gaseous ClO2F, name: fluorodioxochlorine by ωB97X-D3(BJ) → Cl-O distance (center to ligand) 1.417 Å, Cl-F distance 1.673 Å, F-Cl-O angle 102 degrees, O-Cl-O angle 114 degrees
gaseous ClO3⁻, singlet, anion of: chlorine trioxide by ωB97X-D3(BJ) → Cl-O distance (center to ligand) 1.481 Å, O-Cl-O angle 108 degrees